{"compound": "cubic Ge", "space_group": "Fd-3m", "system": "recoil event initiated on the germanium sublattice, PKA bonded to 4 Ge, 144-atom supercell, T = 0 K, recoil about 3° off [110] and 37° from the direction to a bonded neighbor, impact parameter 0.2 Å with the Ge atom 4.0 Å ahead, single trajectory at a PKA energy of 32.6 eV", "method": "RPBE on r2SCAN geometries", "remark": "not checked against measurements", "stored energy E_stored of the displacement damage after structural relaxation [eV]": 4.61}
{"compound": "cubic MgO", "space_group": "Fm-3m", "system": "recoil event initiated on the magnesium sublattice, PKA bonded to 6 O, 184-atom supercell, T = 0 K, recoil about 3° off [211] and 37° from the direction to a bonded neighbor, impact parameter 1.1 Å with the O atom 3.5 Å ahead, single trajectory at a PKA energy of 56.3 eV", "method": "PBEsol on r2SCAN geometries", "remark": "not checked against measurements", "stored energy E_stored of the displacement damage after structural relaxation [eV]": 9.31}
{"compound": "Si3N4", "system": "recoiling N atom, β-Si3N4 structure, off the threefold axes, bonded to 3 Si, 182-atom cell at 0 K, kicked about 3° off [-1010], 55° from pointing at a bonded neighbour, on a line that passes 0.5 Å from the N atom 4.1 Å ahead, one trajectory after a recoil of 17.2 eV", "method": "HSE06 on r2SCAN geometries", "remark": "not checked against measurements", "stored energy E_stored of the displacement damage after structural relaxation [eV]": 10.40}
{"compound": "cubic CSi", "space_group": "F-43m", "system": "recoil event initiated on the carbon sublattice, single 18.8 eV recoil event in a 184-atom cell at 0 K, 4-fold Si coordination, launched ~3° from [100] and 52° from the vector to a bonded neighbour, initial line of flight passing 0.2 Å from the C atom 4.3 Å ahead", "method": "PBEsol on r2SCAN geometries", "remark": "not checked against measurements", "stored energy E_stored of the displacement damage after structural relaxation [eV]": 10.49}
{"compound": "AlN", "space_group": "P63mc", "system": "recoiling N atom, wurtzite structure, bonded to 4 Al, 192-atom cell at 0 K, kicked about 3° off the line of one of its bonds, away from that neighbour, 68° from pointing at a bonded neighbour, 106° from the c axis, on a line that passes 1.4 Å from the N atom 4.1 Å ahead, one trajectory after a recoil of 22.6 eV", "method": "DFT (r2SCAN)", "remark": "not checked against measurements", "stored energy E_stored of the displacement damage after structural relaxation [eV]": 9.75}
{"compound": "GaAs", "space_group": "F-43m", "system": "recoiling As atom, bonded to 4 Ga, 144-atom cell at 0 K, kicked along [-0.2 -1 -0.57], 29° from pointing at a bonded neighbour, on a line that passes 1.2 Å from the Ga atom 2.1 Å ahead, one trajectory after a recoil of 22.6 eV", "method": "RPBE on r2SCAN geometries", "remark": "not checked against measurements", "stored energy E_stored of the displacement damage after structural relaxation [eV]": 2.40}
{"compound": "Al2O3", "system": "recoil event initiated on the aluminum sublattice, corundum structure, PKA coordinated by 6 O, 190-atom supercell at 0 K, recoil direction [1 -0.12 -0.88 -0.05], 38° from the direction to a bonded neighbor, impact parameter 0.8 Å with the Al atom 2.7 Å ahead, single trajectory, PKA energy 81 eV", "method": "DFT (r2SCAN)", "remark": "not checked against measurements", "stored energy E_stored of the displacement damage after structural relaxation [eV]": 11.68}
{"compound": "SiO2", "system": "recoiling Si atom, α-quartz structure, bonded to 4 O, 180-atom cell at 0 K, kicked about 3° off the line of one of its bonds, away from that neighbour, 66° from pointing at a bonded neighbour, 68° from the c axis, on a line that passes 1.4 Å from the Si atom 4.7 Å ahead, one trajectory after a recoil of 39.1 eV", "method": "RPBE on r2SCAN geometries", "remark": "not checked against measurements", "stored energy E_stored of the displacement damage after structural relaxation [eV]": 7.47}
{"compound": "HfO2", "system": "recoil event initiated on the oxygen sublattice, monoclinic baddeleyite structure, axes a < b < c, β = 99°, bonded to 3 Hf, 192-atom cell at 0 K, kicked along [-1 -0.35 0.36], 68° from pointing at a bonded neighbour, on a line that passes 0.8 Å from the Hf atom 3.5 Å ahead, one trajectory after a recoil of 35.7 eV", "method": "RPBE on r2SCAN geometries", "remark": "not checked against measurements", "stored energy E_stored of the displacement damage after structural relaxation [eV]": 4.93}
{"compound": "N2OSi2", "system": "recoil event initiated on the oxygen sublattice, single 13.1 eV recoil event, 200-atom sinoite supercell with a > b > c at 0 K, struck atom 2-fold coordinated by Si, momentum tilted approx. 3° from [0-10], at 100° to the direction of a bonded atom", "method": "RPBE on r2SCAN geometries", "remark": "not checked against measurements", "stored energy E_stored of the displacement damage after structural relaxation [eV]": 6.70}
{"compound": "cubic C", "space_group": "Fd-3m", "system": "recoil event initiated on the carbon sublattice, PKA bonded to 4 C, 184-atom supercell, T = 0 K, recoil about 3° off [111] and 3° from the direction to a bonded neighbor, impact parameter 0.1 Å with the C atom 1.5 Å ahead, single trajectory at a PKA energy of 35.7 eV", "method": "PBEsol on r2SCAN geometries", "remark": "not checked against measurements; run without spin, though a magnetic state lies lower", "stored energy E_stored of the displacement damage after structural relaxation [eV]": 15.93}
{"compound": "SiGe", "space_group": "F-43m", "system": "recoiling Si atom, bonded to 4 Ge, 144-atom cell at 0 K, kicked along [0.34 0.92 -1], 49° from pointing at a bonded neighbour, on a line that passes 1.0 Å from the Si atom 3.8 Å ahead, one trajectory after a recoil of 10.9 eV", "method": "HSE06 on r2SCAN geometries", "remark": "not checked against measurements", "stored energy E_stored of the displacement damage after structural relaxation [eV]": 7.22}
{"compound": "MoS2", "system": "recoil event initiated on the sulfur sublattice, 2H stacking, CN = 3 (Mo), N = 150 atoms, T = 0 K, lattice from r2SCAN+rVV10, recoil tilted ~3° from [000-1], 128° from the vector to a bonded atom, impact parameter b = 0.2 Å for the Mo 4.7 Å downrange, E_PKA = 8.29 eV, single run", "method": "RPBE on r2SCAN geometries", "remark": "not checked against measurements", "stored energy E_stored of the displacement damage after structural relaxation [eV]": 5.71}